Simulation summary

formula; space group; method; net spin moment [μ_B/atom]
triclinic Fe4Pt3Pd; P-1; DFT-PBEsol; 1.62